DFT results

Q: What does PET-OMat-S (machine-learned potential) give for Ag1 Al1 Sn1 (F-43m, #216) (in the unit cell of PtAlSn)?
A: The minimum optical phonon frequency ω_min at the Γ point (imaginary modes negative) is 167.2 cm-1.

Task: estimate the PET-MAD-S 1.6 (machine-learned potential) result for As1 Cu1 Zn1 (P63mc, #186) (+2.4% biaxial strain in (11-20), no Poisson relaxation).
Answer: minimum optical phonon frequency ω_min at the Γ point (imaginary modes negative) 34.24 cm-1

Q: What does r2SCAN+D3(BJ) give for Sn2S2SeTe (P3m1) (+0.5% uniaxial strain along [1-100])?
A: The minimum optical phonon frequency ω_min at the Γ point (imaginary modes negative) is 23.03 cm-1.

Task: estimate the PET-OMat-S (machine-learned potential) result for Ba1 Pd1 Sr3 (I4mm, #107).
Answer: minimum optical phonon frequency ω_min at the Γ point (imaginary modes negative) 43.95 cm-1

Q: What does GGA-PBEsol give for Al1 B1 Ga2 Sb4 (P3m1, #156)?
A: The minimum optical phonon frequency ω_min at the Γ point (imaginary modes negative) is 35.45 cm-1.

Task: estimate the PET-MAD-S 1.6+D3(BJ) (machine-learned potential) result for Ba2 Cl6 Cs1 Na1 (R3, #146).
Answer: minimum optical phonon frequency ω_min at the Γ point (imaginary modes negative) 45.43 cm-1

Task: estimate the GGA-PBEsol result for LuTiNO2 (I212121) (on the lattice of LaTiNO2) (remark: doubtful: two programs disagree under PBEsol).
Answer: minimum optical phonon frequency ω_min at the Γ point (imaginary modes negative) -93.75 cm-1

Task: estimate the r2SCAN meta-GGA result for Cu1 Ge1 Ti2 (P4/mmm, #123) ((001) biaxial strain, ε = -0.5%).
Answer: minimum optical phonon frequency ω_min at the Γ point (imaginary modes negative) 122.5 cm-1